The neutral W$_\text{Mo}$ defect (site 2 of 3) in Mo$_3$S$_4$Te$_4$W (space group P3m1, no. 156) (36-atom simulation cell, with respect to the elemental phases) was studied in rev-vdW-DF2 (remark: doubtful: it includes the strain energy of another functional's geometry), where its formation energy equals 0.2 eV.
A neutral H interstitial in LaOI (space group P4/nmm) (24-atom cell, from the pure elements) was studied in PET-OMat-S+D3(BJ) (machine-learned potential), where its formation energy equals 1.7 eV.
A neutral Hg vacancy in BaHg (space group Pm-3m) (32-atom cell, Hg-rich) was studied in PET-MAD-S 1.6 (machine-learned potential), where its formation energy equals 1.2 eV.
Within DFT-PBEsol, the neutral V$_\text{Sn}$ defect in cubic perovskite barium stannate (35-atom simulation cell, with respect to the elemental phases) is found to have a formation energy of 10.7 eV.
Within DFT-r2SCAN, a neutral Ge vacancy (site 4 of 13) in Ge13Si (space group R3m) (42-atom cell, Ge-rich) (remark: doubtful) is found to have a formation energy of 2.8 eV.
Within PET-OMat-S (machine-learned potential), the neutral V$_\text{As}$ defect (site 1 of 3) in magnesium arsenide (space group P4$_2$/nmc, no. 137) (Mg-rich case, periodic cell with 40 atoms) is found to have a formation energy of 1.7 eV.
The neutral F$_\text{i}$ defect in germanium nitride (space group I$\bar{4}$3d, no. 220) (N-rich case, periodic cell with 28 atoms) was studied in SevenNet-l3i5 (machine-learned potential), where its formation energy equals 1.0 eV.
Within DFT (LDA), the neutral Ni$_\text{Pd}$ defect in NiPdSi (space group P31m, no. 157) (27-atom simulation cell, with respect to the elemental phases) is found to have a formation energy of 0.4 eV.
Within DFT-r2SCAN, the neutral Co$_\text{Pd}$ defect in Co$_3$PdSi$_4$ (space group R3, no. 146) (32-atom simulation cell, with respect to the elemental phases) (remark: doubtful: it includes the strain energy of another functional's geometry) is found to have a formation energy of -0.9 eV.
The neutral V$_\text{Br}$ defect in AsBrNaY (space group P4/mmm, no. 123) (32-atom simulation cell, with respect to the elemental phases) was studied in MACE-MPA-0 (machine-learned potential), where its formation energy equals 3.5 eV.
Within DFT-PBEsol, a neutral P-on-Lu antisite defect in xenotime-type lutetium(III) phosphate (36-site supercell, all Δμ = 0 relative to the elemental phases) is found to have a formation energy of 8.9 eV.
The neutral Nb$_\text{Sb}$ defect in AlNb$_6$Sb (space group Pm$\bar{3}$, no. 200) (32-atom simulation cell, with respect to the elemental phases) was studied in DFT-PBEsol (remark: doubtful: it includes the strain energy of another functional's geometry), where its formation energy equals 0.6 eV.
The neutral P$_\text{Al}$ defect (next to 4 P) in Al$_5$AsGaP$_5$ (space group Pmm2, no. 25) (24-atom simulation cell, with respect to the elemental phases) was studied in DFT-r2SCAN (remark: doubtful: it includes the strain energy of another functional's geometry), where its formation energy equals 3.5 eV.
The neutral V$_\text{N}$ defect in spinel hafnium(IV) nitride (N-rich case, periodic cell with 28 atoms) was studied in r²SCAN+rVV10 (remark: doubtful: it includes the strain energy of another functional's geometry), where its formation energy equals 4.6 eV.
Within DFT-PBE, the neutral H$_\text{i}$ defect in zirconium nitride (space group I4/mmm, no. 139) (Zr-rich chemical potentials, 32 atoms per supercell, biaxial ε$_∥$ = +3% in (001)) is found to have a formation energy of 1.2 eV.
Within rev-vdW-DF2, a neutral Mo-on-S antisite in 2H-MoS2 (space group P63/mmc) (24-atom cell, S-rich) is found to have a formation energy of 8.3 eV.
The neutral Zn$_\text{i}$ defect in InO$_4$ScZn (space group R3m, no. 160) (28-atom simulation cell, with respect to the elemental phases) was studied in AM05 (remark: doubtful: it includes the strain energy of another functional's geometry), where its formation energy equals 3.3 eV.
A neutral N vacancy (site 8 of 8) in GeSi5N8 (space group Pm) (28-atom cell, from the pure elements) was studied in DFT-PBE, where its formation energy equals 5.4 eV.
Within DFT (LDA), the neutral Cu$_\text{Ru}$ defect in Al$_4$CuRu (space group R$\bar{3}$m, no. 166) (24-atom simulation cell, with respect to the elemental phases) (remark: doubtful: it includes the strain energy of another functional's geometry) is found to have a formation energy of 0.3 eV.
The neutral Al$_\text{i}$ defect in AlGa$_2$Sb$_3$ (space group P3m1, no. 156) (24-atom simulation cell, with respect to the elemental phases) was studied in DFT-PBE (remark: doubtful), where its formation energy equals 1.4 eV.
The neutral V$_\text{In}$ defect in delafossite copper indium oxide (space group R$\bar{3}$m, no. 166) (28-atom simulation cell, with respect to the elemental phases) was studied in MACE-MPA-0 (machine-learned potential), where its formation energy equals 4.4 eV.
The neutral V$_\text{Ga}$ defect in AlGaN$_2$ (space group P3m1, no. 156) (36-atom simulation cell, with respect to the elemental phases) was studied in MACE-MPA-0 (machine-learned potential), where its formation energy equals 6.2 eV.
Within DFT-PBEsol, a neutral In-on-Al antisite (site 1 of 2) in Al2InGaO6 (space group R3) (40-atom cell, from the pure elements) is found to have a formation energy of 4.7 eV.
The neutral Li$_\text{i}$ defect in magnesite (magnesium carbonate) (space group R$\bar{3}$c, no. 167) (40-atom simulation cell, with respect to the elemental phases) was studied in DFT-PBE, where its formation energy equals 1.4 eV.